## MgAs2O6 [P-31m], -1.6% uniaxial strain along [11-20]
DD-r2SCANH results
theoretical band gap: 7.26 eV

## Li2SrOsO6 [Fm-3m, #225]
r2SCAN results
volume: 15.2 Å³ per atom

## Mg2AgZn2Hg [C2/m]
PBEsol results
bulk modulus: 76 GPa

## CrCu3As2 [P-4m2, #115]
PET-OMat-S (machine-learned potential) results
volume: 14.5 Å³ per atom